Calculated properties

AlVO₄ [P2/c], Mg-for-Al substitution, 1 in 4 by r2SCAN+D3(BJ)-ATM → total spin magnetic moment of the cell 1 μ_B, highest spin moment of any atom 0.425 μ_B
In₄Ga₃P₂As₅ [R3m], neutral As vacancy defect (site 1 of 5), 42-atom cell by DFT-r2SCAN (remark: doubtful: the moment doesn't fit the electron count, so bands are partly filled on this k-mesh) → total spin magnetic moment of the cell 0.872 μ_B, highest spin moment of any atom 0.095 μ_B
2H-ScCuO₂, Fe-for-Cu substitution, 1 in 8 by DFT-r2SCAN → total spin magnetic moment of the cell 3 μ_B, highest spin moment of any atom 2.800 μ_B
Sn₂TiO₄ [P4₂/mbc], W-for-Ti substitution, 1 in 4 by r2SCAN+D3(BJ) (remark: doubtful) → total spin magnetic moment of the cell 0.500 μ_B, highest spin moment of any atom 0.190 μ_B
BaSiSe3 [C2/m], As substituting for Se (3-fold site), 4.17% As by DFT-r2SCAN → total spin magnetic moment of the cell 1 μ_B, highest spin moment of any atom 0.363 μ_B
MgCd₂Zn₃Te₆ [Pm], Ga-for-Zn substitution (site 3 of 3), 1 in 12 by DFT-r2SCAN (remark: doubtful) → total spin magnetic moment of the cell 0.500 μ_B, highest spin moment of any atom 0.123 μ_B
RbCaH₃ [Pm3̄m], Y-for-Ca substitution, 7.14% Y by AM05 (remark: doubtful) → total spin magnetic moment of the cell 0.246 μ_B, highest spin moment of any atom 0.089 μ_B
zero-dimensional perovskite Cs4PbBr6 [R-3c], Cu substituting for Pb, 1 in 4 by PBEsol+D3 → total spin magnetic moment of the cell 1 μ_B, highest spin moment of any atom 0.402 μ_B
layered antiperovskite Li₇O₂Br₃, neutral Br vacancy defect (12-fold site), 24-atom cell by BEEF-vdW → total spin magnetic moment of the cell 1 μ_B, highest spin moment of any atom 0.025 μ_B
CsHf2Br9 [P2/c], Te substituting for Br (site 2 of 5), 1 in 36 by DFT-PBEsol → total spin magnetic moment of the cell 1 μ_B, highest spin moment of any atom 0.483 μ_B
cubic Cu₃N, Mn-for-Cu substitution, 1 in 24 by DFT-r2SCAN (remark: doubtful: the moment doesn't fit the electron count, so bands are partly filled on this k-mesh) → total spin magnetic moment of the cell 4.524 μ_B, highest spin moment of any atom 3.553 μ_B
MgZn₆S₇ [R3m], neutral Zn vacancy defect (site 4 of 6), 42-atom cell by optB86b-vdW (remark: doubtful: the moment doesn't fit the electron count, so bands are partly filled on this k-mesh) → total spin magnetic moment of the cell 0.875 μ_B, highest spin moment of any atom 0.139 μ_B
NaLiTe [Pnma], Br substituting for Te, 1 in 8 by DFT (LDA) (remark: doubtful) → total spin magnetic moment of the cell 0.001 μ_B, highest spin moment of any atom 0.000 μ_B
half-Heusler TiPtGe, Re-for-Ge substitution, 1 in 8 by mBJ → total spin magnetic moment of the cell 1 μ_B, highest spin moment of any atom 0.552 μ_B
wolframite-type NiMoO₄ [P2/c], Fe-for-Mo substitution, 1 in 4 by DFT-r2SCAN (remark: not the ground state) → total spin magnetic moment of the cell 10 μ_B, highest spin moment of any atom 2.542 μ_B
Sr₂Cr₃As₂O₂ [C2], Si-for-As substitution, 1 in 8 by HSE12 → total spin magnetic moment of the cell 12.05 μ_B, highest spin moment of any atom 3.597 μ_B